Relaxed structures from a DFT study of an O vacancy near the interface of SiO2 on GaN(1-100)

They can include metastable forms and reference structures, such as a clean host or a free molecule. Learned potentials proposed many of the starting structures, and made any amorphous part.

A periodic cell (Ga160H8N160O139Si70), relaxed in HSE06:
537
Lattice="12.7344 10.3688 0 -12.7344 10.3688 0 -0.7418 0.9081 25.2844" pbc="T T T"
N -1.839 4.704 0.424
N -1.844 15.07 0.431
Ga -1.83 2.73 0.602
N 4.571 4.836 0.636
Ga 1.39 8.041 0.614
N -11.274 10.04 0.607
N 1.461 10.031 0.609
Ga -1.832 13.095 0.603
N 4.571 15.205 0.625
Ga 1.394 18.417 0.601
Ga 1.404 2.798 0.699
N -5.021 4.609 0.702
N 1.395 4.749 0.682
Ga -1.804 7.934 0.663
Ga -4.997 8.016 0.704
Ga 7.735 8.018 0.702
N -1.884 9.888 0.652
N 10.849 9.891 0.654
Ga 1.402 13.159 0.691
N -5.025 14.98 0.711
N 1.393 15.112 0.673
Ga -1.804 18.305 0.659
Ga -8.184 8.056 0.806
Ga 4.547 8.054 0.808
N -8.115 10.011 0.835
N 4.618 10.009 0.831
Ga -8.143 13.248 0.812
Ga 4.59 13.247 0.804
N -5.04 9.985 0.914
N 7.694 9.989 0.909
Ga -5.005 13.065 0.95
Ga 7.729 13.065 0.944
Ga -0.216 0.24 1.502
Ga -3.397 5.362 1.549
Ga -0.253 5.425 1.48
Ga -0.216 10.604 1.503
Ga -0.252 15.792 1.476
N -0.225 2.189 1.581
Ga 2.968 5.479 1.603
N -3.393 7.31 1.634
N -0.187 7.376 1.598
N -0.225 12.554 1.579
Ga -3.399 15.732 1.554
Ga 2.967 15.847 1.593
N -3.394 17.681 1.63
N -0.182 17.746 1.586
Ga -6.567 5.424 1.651
Ga 6.166 5.426 1.659
N -6.577 7.367 1.689
N 2.918 7.42 1.68
N 6.156 7.369 1.689
Ga -3.389 10.579 1.728
Ga 2.984 10.648 1.697
Ga 9.344 10.581 1.726
Ga -9.749 10.651 1.697
N -3.333 12.524 1.732
N 9.402 12.526 1.727
N -9.753 12.601 1.692
N 2.98 12.599 1.687
N 2.918 17.79 1.67
Ga -6.59 10.635 1.844
Ga 6.143 10.636 1.839
N -6.623 12.574 1.841
N 6.109 12.575 1.834
Ga -0.224 2.823 3.421
N -3.385 4.774 3.421
N -0.229 4.786 3.357
N 2.972 4.809 3.442
Ga -0.202 8.006 3.432
N -0.206 9.97 3.381
Ga -0.224 13.189 3.419
N -3.387 15.142 3.424
N -0.229 15.153 3.352
N 2.973 15.178 3.433
Ga -0.201 18.374 3.423
N -0.206 20.34 3.377
Ga -3.363 2.821 3.522
Ga 2.968 2.853 3.511
Ga -9.792 8.023 3.5
Ga -6.577 7.997 3.527
Ga -3.383 7.969 3.471
Ga 2.941 8.023 3.508
Ga 6.156 7.998 3.526
Ga 9.35 7.97 3.467
N -3.382 9.928 3.53
N 9.35 9.928 3.526
N -9.767 9.981 3.502
N 2.966 9.981 3.504
Ga -3.363 13.189 3.526
Ga 2.967 13.221 3.505
N -6.583 15.169 3.499
N 6.153 15.17 3.493
N -6.586 9.947 3.615
N 6.146 9.948 3.611
Ga -6.586 13.22 3.614
Ga 6.148 13.22 3.608
Ga 1.353 5.428 4.346
Ga -1.788 15.786 4.348
Ga 1.354 15.795 4.339
N -1.773 2.18 4.411
N 1.357 2.205 4.383
Ga -4.966 5.42 4.391
Ga -1.788 5.418 4.35
Ga 4.548 5.441 4.408
N -8.196 7.386 4.425
N -4.972 7.364 4.423
N -1.777 7.368 4.394
N 1.357 7.379 4.42
N 4.539 7.387 4.429
N 7.761 7.364 4.419
Ga -11.38 10.617 4.372
Ga -1.771 10.589 4.385
Ga 1.354 10.616 4.377
Ga 10.963 10.59 4.38
N -1.772 12.547 4.413
N 1.357 12.572 4.381
N 7.774 12.555 4.446
Ga -4.967 15.789 4.394
Ga 4.547 15.809 4.401
N -1.776 17.736 4.383
N 1.358 17.747 4.409
Ga -8.195 10.614 4.463
Ga -4.964 10.594 4.457
Ga 4.54 10.614 4.462
Ga 7.768 10.595 4.453
N -8.197 12.569 4.464
N -4.96 12.554 4.452
N 4.537 12.57 4.459
Ga -1.792 2.828 6.236
Ga 1.366 2.834 6.221
N -4.971 4.784 6.232
N -1.794 4.785 6.202
N 1.368 4.791 6.197
N 4.561 4.794 6.245
Ga -1.777 8.005 6.238
N -11.363 9.972 6.211
N -1.781 9.96 6.227
N 1.372 9.971 6.218
N 10.953 9.96 6.219
Ga -1.792 13.194 6.239
Ga 1.365 13.2 6.22
N -4.972 15.151 6.234
N -1.796 15.151 6.199
N 1.367 15.157 6.19
N 4.56 15.162 6.239
Ga -1.777 18.374 6.227
Ga 1.374 18.384 6.244
Ga -8.188 8.015 6.268
Ga -4.975 8.007 6.26
Ga 1.374 8.015 6.257
Ga 4.548 8.015 6.272
Ga 7.757 8.007 6.255
N -8.189 9.966 6.278
N -4.974 9.959 6.279
N 4.547 9.966 6.278
N 7.758 9.959 6.274
Ga -8.18 13.209 6.28
Ga -4.967 13.197 6.275
Ga 4.553 13.208 6.275
Ga 7.767 13.198 6.27
Ga -0.213 5.424 7.15
Ga 2.954 5.431 7.144
Ga 9.364 10.603 7.15
N 2.952 12.561 7.149
Ga -0.213 15.791 7.142
Ga 2.952 15.798 7.137
N -3.369 17.737 7.144
N -0.213 2.191 7.154
Ga -3.376 5.419 7.153
N -6.585 7.375 7.166
N -3.368 7.37 7.158
N -0.196 7.377 7.207
N 2.956 7.383 7.209
N 6.15 7.375 7.169
Ga -9.787 10.607 7.166
Ga -6.583 10.604 7.164
Ga -3.37 10.6 7.16
Ga -0.203 10.6 7.161
Ga 2.951 10.606 7.169
Ga 6.153 10.604 7.165
N -9.783 12.563 7.151
N -6.57 12.562 7.169
N -3.376 12.557 7.184
N -0.212 12.556 7.156
N 6.164 12.562 7.163
N 9.358 12.56 7.178
Ga -6.566 15.793 7.157
Ga -3.376 15.785 7.152
Ga 6.166 15.793 7.15
N -0.195 17.743 7.189
N 2.952 17.752 7.201
Ga -0.203 20.973 7.151
Ga -0.219 2.835 8.979
N -3.378 4.783 8.995
N -0.214 4.792 8.993
N 2.961 4.793 8.977
Ga -6.591 8.012 9.003
Ga -3.362 8.01 8.989
Ga 6.15 8.011 9.008
N -9.78 9.968 8.995
N -6.589 9.962 8.985
N -3.38 9.966 8.992
N -0.199 9.96 8.994
N 2.964 9.967 8.999
N 6.152 9.962 8.987
N 9.356 9.968 8.977
Ga -9.771 13.203 8.974
Ga -6.565 13.206 8.997
Ga -3.389 13.195 9.023
Ga -0.219 13.197 8.98
Ga 2.963 13.201 8.971
Ga 6.169 13.205 8.992
Ga 9.346 13.201 9.016
N -3.379 15.145 8.994
N -6.558 15.159 8.998
N -0.214 15.153 8.984
N 2.955 15.16 8.97
N 6.173 15.159 8.99
Ga -3.363 18.38 8.97
Ga -0.172 18.382 9.037
N -0.2 20.331 8.979
Ga -0.175 8.011 9.061
Ga 2.966 8.021 9.067
Ga 2.952 18.39 9.059
N -1.797 2.202 9.932
N 1.37 2.176 9.863
Ga -4.963 5.402 9.933
Ga -1.801 5.409 9.95
Ga 4.565 5.438 9.882
Ga 1.377 5.452 9.913
N -4.97 7.355 9.86
N 7.773 7.354 9.855
Ga -11.36 10.577 9.939
Ga -8.184 10.592 9.908
Ga -4.996 10.618 9.876
Ga -1.785 10.6 9.909
Ga 1.385 10.575 9.94
Ga 4.56 10.588 9.916
Ga 7.748 10.62 9.872
Ga 10.95 10.611 9.89
N 1.372 12.541 9.864
N 4.57 12.549 9.866
N -8.165 12.553 9.871
N -1.796 12.559 9.938
N 7.745 12.577 9.947
Ga -4.958 15.771 9.94
Ga -1.799 15.77 9.938
Ga 1.371 15.821 9.906
Ga 4.559 15.804 9.871
N -1.775 17.723 9.907
N -8.184 7.386 9.972
N -1.779 7.363 9.951
N 4.562 7.389 9.99
N -4.99 12.575 9.957
N 1.408 7.397 10.085
N 1.394 17.766 10.078
Ga 1.377 2.87 11.639
Ga -4.966 8.027 11.646
Ga 7.798 8.032 11.643
Ga 1.38 13.234 11.64
N 1.372 4.835 11.723
N 4.573 4.801 11.684
N -1.783 9.946 11.724
N -8.204 9.957 11.726
N -5.016 9.973 11.674
N 4.551 9.956 11.74
N 7.741 9.977 11.669
N 10.954 9.951 11.691
Ga -8.175 13.213 11.671
Ga 4.56 13.209 11.664
N 1.361 15.198 11.714
N 4.563 15.167 11.672
Ga -1.766 18.37 11.711
Ga -1.79 2.845 11.771
N -4.944 4.772 11.793
N -1.823 4.794 11.802
Ga -8.164 8.022 11.831
Ga -1.775 7.998 11.773
N -11.361 9.929 11.764
N 1.396 9.926 11.765
Ga -5.016 13.193 11.82
Ga -1.787 13.202 11.774
Ga 7.721 13.197 11.809
N -4.933 15.135 11.808
N -1.821 15.145 11.789
Ga 4.609 8.02 11.861
Ga 1.426 8.008 12.021
Ga 1.385 18.378 12.029
N -9.783 12.594 12.515
N 2.956 12.592 12.517
N -0.165 2.143 12.61
N -6.493 7.325 12.605
N 6.291 7.333 12.62
N -3.416 7.416 12.646
Ga -3.408 10.568 12.59
Ga 9.343 10.573 12.587
N -3.39 12.502 12.642
N -0.16 12.506 12.617
N 9.345 12.51 12.633
Ga 6.147 15.738 12.645
Ga 2.983 15.774 12.645
N -3.376 17.777 12.597
Ga -0.207 5.366 12.749
Ga 2.999 5.411 12.667
Ga -6.603 10.539 12.669
Ga -0.197 10.538 12.691
Ga 6.159 10.541 12.67
Ga -9.78 10.613 12.709
Ga 2.973 10.611 12.721
N -6.638 12.504 12.736
N 6.1 12.506 12.718
Ga -6.573 15.75 12.654
Ga -0.219 15.737 12.742
Ga -0.218 20.907 12.693
Ga -3.389 5.435 12.809
Ga -3.368 15.814 12.795
N -0.236 7.321 12.905
N -0.291 17.685 12.896
N 3.15 7.366 13.118
N 3.089 17.741 13.071
H -3.355 12.758 13.628
H 9.375 12.78 13.616
O 2.908 14.813 14.15
Si 0.036 2.758 14.24
O -0.185 4.337 14.248
O 2.877 4.437 14.159
O -6.648 9.522 14.185
O 6.192 9.539 14.193
O -3.586 9.762 14.186
O 9.268 9.758 14.185
H -9.869 10.288 14.191
H 2.89 10.277 14.204
Si 0.05 13.13 14.242
Si -9.845 13.222 14.159
Si 2.906 13.228 14.158
O -0.163 14.709 14.24
O -6.761 14.78 14.178
O 5.996 14.771 14.175
Si -3.313 18.523 14.227
Si -6.38 7.951 14.252
Si 6.49 7.971 14.266
Si -3.528 8.169 14.252
O -0.238 9.613 14.266
Si -6.988 13.212 14.335
Si 5.766 13.202 14.322
O -0.321 19.965 14.261
Si -0.891 18.471 14.449
Si -0.59 8.074 14.507
O -3.269 5.044 14.59
O -3.136 15.572 14.61
O 1.503 2.29 14.776
O -8.468 12.713 14.814
O 1.519 12.669 14.777
O 4.283 12.715 14.812
Si 3.601 17.868 14.84
O -7.563 7.07 14.929
Si 3.719 7.494 14.891
O -4.92 7.588 14.881
O 7.973 7.609 14.854
O -2.134 7.751 14.931
O 5.304 7.112 14.968
O -1.086 1.932 15.052
O -1.075 12.323 15.072
O 6.679 12.521 15.431
O -6.086 12.569 15.473
O -9.06 8.927 15.643
O 0.163 7.383 15.747
O 3.745 8.93 15.686
O 2.921 6.461 15.836
O 2.719 16.878 15.757
O -0.385 17.751 15.802
Si -3.376 4.72 16.159
Si -3.307 15.165 16.16
O -4.775 14.569 16.424
O -4.835 4.142 16.504
Si -1.372 2.303 16.593
O -2.357 3.547 16.596
Si -1.341 12.718 16.612
O -2.295 13.99 16.607
Si 7.273 13.078 16.82
Si -5.427 13.162 16.815
O -4.451 11.938 17.125
O 8.244 11.857 17.156
O 0.025 2.733 17.262
O -3.127 5.88 17.254
Si -8.881 9.153 17.251
Si 3.911 9.178 17.294
O 0.07 13.113 17.275
O -3.082 16.317 17.275
Si 0.106 7.586 17.364
O 10.773 11.407 17.4
O -1.946 11.471 17.435
Si 2.643 16.805 17.388
Si -0.076 18.006 17.378
Si 2.811 6.43 17.463
O 0.393 19.544 17.509
O 0.4 9.162 17.572
O -9.961 10.304 17.619
O 2.789 10.293 17.647
O 1.09 16.964 17.801
O 1.265 6.594 17.903
O 3.51 18.072 17.904
O 3.644 7.723 17.968
O -7.483 9.575 17.97
O 5.281 9.659 18.031
O 3.426 5.11 18.15
O 6.3 13.339 18.061
O -6.344 13.463 18.095
O 3.264 15.478 18.06
O -1.24 7.28 18.179
Si 9.365 11.449 18.198
Si -3.374 11.49 18.196
Si -11.314 9.985 18.447
O -1.33 17.802 18.359
Si 1.436 9.985 18.48
Si -2.614 6.557 18.62
Si -2.665 16.958 18.698
Si 0.438 2.503 18.803
O 9.035 10.021 18.8
O -3.723 10.053 18.757
Si 0.429 12.871 18.829
O -11.945 11.324 19.042
O 1.676 3.434 19.103
O -3.785 7.546 19.119
O 0.806 11.329 19.065
O 1.622 13.824 19.212
O -3.887 17.88 19.203
Si 3.118 4.035 19.328
O 9.431 12.605 19.329
O -8.539 13.216 19.347
O 4.148 13.278 19.346
Si 3.064 14.456 19.31
O -3.348 12.611 19.363
Si -7.116 9.874 19.546
Si -6.958 12.972 19.498
Si 5.718 12.984 19.512
Si 5.6 9.898 19.628
O 1.824 19.374 19.644
O 1.833 9.001 19.674
O -6.665 11.412 19.717
O -0.812 13.307 19.742
O -0.766 2.947 19.763
Si -4.19 8.936 19.809
O -2.3 5.635 19.938
Si 8.526 8.937 19.867
O 5.978 11.444 19.863
O -5.808 9.011 20.008
O -2.333 15.984 19.966
O 6.921 9.062 20.089
Si -2.124 2.409 20.427
Si -2.147 12.765 20.439
O 4.286 9.588 20.541
O -8.443 9.657 20.474
O 6.382 13.836 20.723
O 3.13 15.164 20.746
O 3.123 4.686 20.797
Si -9.821 8.844 20.811
Si 2.902 8.779 20.842
O -6.347 13.766 20.777
O 3.325 7.244 20.921
O 3.375 17.697 20.936
O -1.828 11.286 20.962
O 10.902 11.303 20.977
O -4.559 5.35 21.164
O 5.475 5.807 21.23
O -3.329 9.136 21.184
O 9.416 9.133 21.221
O -4.579 15.677 21.194
O 5.501 16.238 21.227
Si -2.96 5.102 21.326
Si -2.98 15.442 21.356
O -2.632 3.521 21.473
Si 3.878 5.888 21.529
O -2.634 13.866 21.506
Si 6.698 15.188 21.541
Si 3.904 16.323 21.514
Si -6.054 15.142 21.568
O -0.698 8.984 21.788
Si -2.035 9.919 21.79
O -0.68 19.378 21.78
Si -2.023 20.301 21.802
O 2.036 9.142 22.144
O -10.683 9.222 22.111
O -2.381 5.773 22.716
O -2.391 16.124 22.735
Si 0.563 9.284 22.799
Si 0.582 19.692 22.784
O 3.485 5.793 23.108
O -12.43 10.902 23.125
O 0.304 10.869 23.13
O 3.496 16.185 23.087
O -6.053 15.048 23.191
O 6.702 15.058 23.163
O -2.227 10.427 23.305
O 10.521 10.428 23.32
O -4.53 11.042 23.839
O 8.209 11.049 23.837
O -7.311 11.074 23.901
O 5.424 11.073 23.897
O -10.11 11.268 23.86
O 2.624 11.255 23.853
O -4.46 6.603 23.957
O -4.468 16.969 23.962
Si -2.855 6.466 24.113
O -7.1 6.821 24.142
O 5.626 6.823 24.146
Si -2.863 16.83 24.123
O 0.569 18.825 24.141
O 0.54 8.428 24.163
Si -5.833 5.855 24.257
Si -2.997 11.402 24.294
Si 9.741 11.407 24.297
Si -11.641 11.67 24.273
Si 1.092 11.652 24.27
Si -5.841 16.225 24.268
O -2.648 2.599 24.376
O 0.791 2.863 24.38
Si 4.035 6.619 24.373
O -2.297 7.924 24.384
O -2.651 12.964 24.378
O 0.785 13.213 24.375
Si 4.042 16.994 24.364
O -2.296 18.287 24.384
O -9.253 8.103 24.522
O 3.469 8.094 24.529
H -5.692 8.731 24.474
H 7.04 8.733 24.472
Si -8.707 11.672 24.513
Si 4.025 11.668 24.507
O 4.066 13.26 24.549
Si -5.879 11.537 24.558
Si 6.855 11.541 24.552
O -8.659 13.264 24.556
O -5.785 13.108 24.674
O 6.941 13.113 24.665
H 0.684 5.992 25.001
H 0.682 16.354 24.992
